a Rh3 Ta2(010) slab in Fdd2, #43 (6.6-Å-thick slab) was studied in PBEsol, where its surface energy equals 3.04 J/m². Within LDA, a gamma′-Ni3Al(311) slab in Pm-3m, #221 (5.3-Å-thick slab) (remark: doubtful: it includes the strain energy of another functional's geometry) is found to have a surface energy of 2.90 J/m². Within PET-OMat-S (machine-learned potential), an Au3 Hf2(100) slab in P4/nmm, #129 (7.0-Å-thick slab) is found to have a surface energy of 1.81 J/m². Within WC, the (001) surface of TiWSi4 in C2/m (14.1 Å film) (remark: doubtful: it includes the strain energy of another functional's geometry) is found to have a surface energy of 1.59 J/m². Within HSE06, a Pd2 Si1 Yb1(010) slab in Pnma, #62 (6.9-Å-thick slab) (remark: doubtful: it includes the strain energy of another functional's geometry) is found to have a surface energy of 1.29 J/m². The (100) surface of NaFeF3 in Pnma (8.5 Å film) was studied in HISS (remark: doubtful: it includes the strain energy of another functional's geometry), where its surface energy equals 0.51 J/m². Within PET-OMat-S (machine-learned potential), the (11-20) surface of Pt2NiAg in R-3m (5.5 Å film) is found to have a surface energy of 1.74 J/m². an O3 Se1 Sr1(001) slab in P2_1/m, #11 (18.7-Å-thick slab) was studied in r²SCAN, where its surface energy equals 0.33 J/m². Within HSE03, the (010) surface of FeCo3Ge in Cmcm (14.1 Å film) (remark: doubtful: it includes the strain energy of another functional's geometry) is found to have a surface energy of 2.53 J/m². Within r²SCAN, the (101) surface of V3B2 in P4/mbm (6.6 Å film) is found to have a surface energy of 4.04 J/m². an Ag4 Cu1(100) slab in P4/nmm, #129 (4.3-Å-thick slab) was studied in HSE12 (remark: doubtful: it includes the strain energy of another functional's geometry), where its surface energy equals 0.98 J/m². The (100) surface of Fr2PtH2 in I4/mmm (8.8 Å film) was studied in r²SCAN, where its surface energy equals 0.40 J/m². a Lu1 Re2(10-10) slab in P6_3/mmc, #194 (4.6-Å-thick slab) was studied in HSE06 (remark: doubtful: it includes the strain energy of another functional's geometry), where its surface energy equals 2.55 J/m². a Mg1 Pb1 S1 Se1(11-20) slab in P-6m2, #187 (5.9-Å-thick slab) was studied in PBEsol, where its surface energy equals 0.59 J/m². The (010) surface of TiVO4 in P21/m (3.7 Å film) was studied in HSE06, where its surface energy equals 0.39 J/m². a B4 Mn2 Ta1(010) slab in Immm, #71 (4.7-Å-thick slab) was studied in HSE06 (remark: doubtful: it includes the strain energy of another functional's geometry), where its surface energy equals 3.44 J/m². a Ca1 Ge3 V1(11-20) slab in P6_3/mmc, #194 (6.1-Å-thick slab) was studied in SevenNet-0 (machine-learned potential), where its surface energy equals 0.97 J/m². a N2 Nb1 Y1(11-20) slab in P6_3/mmc, #194 (7.9-Å-thick slab) was studied in HISS (remark: doubtful: it includes the strain energy of another functional's geometry), where its surface energy equals 2.51 J/m². a half-Heusler ZrNiBi(110) slab (11.0-Å-thick slab) was studied in r2SCAN+rVV10, where its surface energy equals 1.10 J/m². a Pd2 Sc2 Sn1(100) slab in P4/mbm, #127 (15.0-Å-thick slab) was studied in PBEsol, where its surface energy equals 1.53 J/m². a Ga1 Rh3 Sc2(10-10) slab in P-3m1, #164 (7.6-Å-thick slab) was studied in PBEsol, where its surface energy equals 2.09 J/m². a Co2 Ga1 Zn2(100) slab in P4/mbm, #127 (11.8-Å-thick slab) was studied in PBEsol, where its surface energy equals 1.96 J/m². an Ag2 Ca1 Se4 Si1(100) slab in I222, #23 (14.1-Å-thick slab) was studied in SevenNet-0 (machine-learned potential) (remark: doubtful: the cells may differ in a second way, such as a distortion that only some of them made, so their differences needn't come from the stated change), where its surface energy equals 0.17 J/m². Within HSE06, an Y1 Zn2 Zr1(110) slab in P4/mmm, #123 (9.6-Å-thick slab) (remark: doubtful: it includes the strain energy of another functional's geometry) is found to have a surface energy of 1.34 J/m². an Ir3 Sn2 Ti2(11-20) slab in R3m, #160 (11.0-Å-thick slab) was studied in optB88-vdW (remark: doubtful: it includes the strain energy of another functional's geometry), where its surface energy equals 1.33 J/m². an I1 Pt1 Sr2(010) slab in P2_1/m, #11 (8.9-Å-thick slab) was studied in MACE-MPA-0 (machine-learned potential), where its surface energy equals 0.43 J/m². Within PET-OMat-S (machine-learned potential), a Rh8 Ta1(110) slab in I4/mmm, #139 (11.4-Å-thick slab) is found to have a surface energy of 2.20 J/m². a Ga1 N5 Sc4(010) slab in Immm, #71 (8.9-Å-thick slab) was studied in HSE06, where its surface energy equals 1.15 J/m². Within HSE06, a Cd1 Mg2 O4 Zn1(11-20) slab in P3m1, #156 (6.7-Å-thick slab) is found to have a surface energy of 1.03 J/m². The (001) surface of Co4Ni in Immm (6.1 Å film) was studied in r²SCAN (remark: doubtful: it includes the strain energy of another functional's geometry), where its surface energy equals 2.65 J/m². The (11-20) surface of PtCuAl in P-3m1 (6.4 Å film) was studied in r2SCAN+SOC (remark: doubtful: it includes the strain energy of another functional's geometry), where its surface energy equals 1.50 J/m². Within PBEsol, a Ga1 Mn1 Ni1 Rh1(110) slab in F-43m, #216 (6.2-Å-thick slab) is found to have a surface energy of 1.88 J/m².